Calculated properties

| Formula | Space group | Functional | Mean Mo-site bond distance (CN = 6) [Å] |
|---|---|---|---|
| Ta2Mo2CN3 | Pm | r2SCAN meta-GGA | 2.203 |
| MoTiHf2N4 | P2/m | r2SCAN meta-GGA | 2.238 |
| ordered MoS1.5Te0.5 | Pm | r2SCAN+D3(BJ) | 2.482 |